Computed values

Within DFT-r2SCAN, a (001) thin film of TiTaSn (~7 Å thick) is found to have a DOS within ~0.2 eV of EF of 0.713 states/eV per atom.

Within r2SCAN+D3(BJ), the (001) surface of Y2Ta2C3 (C2/m) (10.9 Å film) is found to have a DOS within ~0.2 eV of EF of 0.421 states/eV per atom.

The (11-20) surface of Mo3Ru2Ni (P-6m2) (film 5.4 angstroms in thickness) was studied in DFT-HSE06, where its DOS within ~0.2 eV of EF equals 0.716 states/eV per atom.

The (10-10) surface of Sc2Ni3Zn (P6_3/mmc) (film 8.6 angstroms in thickness) was studied in DFT-r2SCAN, where its DOS within ~0.2 eV of EF equals 0.774 states/eV per atom.

Within optB88-vdW, the (11-20) surface of Ru6Pt (R-3m) (film 4.0 angstroms in thickness) (remark: doubtful) is found to have a DOS within ~0.2 eV of EF of 1.334 states/eV per atom.

The (100) surface of MoCoNi2Si5 (Imm2) (film 3.8 angstroms in thickness) was studied in DFT-PBEsol, where its DOS within ~0.2 eV of EF equals 0.765 states/eV per atom.

Within DFT-HSE06, the (100) surface of TiRh2Si (I4/mmm) (film 3.9 angstroms in thickness) is found to have a DOS within ~0.2 eV of EF of 0.590 states/eV per atom.

The (100) surface of CdSnZn2Te4 (C2/m) (20.5 Å film) was studied in DFT-HSE06, where its DOS within ~0.2 eV of EF equals 0.103 states/eV per atom.

Within SOGGA, the (110) surface of HfZr4Zn5 (P4/mmm) (9.3 Å film) is found to have a DOS within ~0.2 eV of EF of 0.900 states/eV per atom.

Within DFT-PBEsol, the (110) surface of NbPd (P4/mmm) (7.9 Å film) is found to have a DOS within ~0.2 eV of EF of 1.119 states/eV per atom.

Within DFT-HSE06, the (11-20) surface of TiV3C2P2 (P3m1) (4.6 Å film) is found to have a DOS within ~0.2 eV of EF of 0.355 states/eV per atom.

Within DFT-r2SCAN, the (110) surface of YAuCuIn (F-43m) (film 9.5 angstroms in thickness) is found to have a DOS within ~0.2 eV of EF of 0.554 states/eV per atom.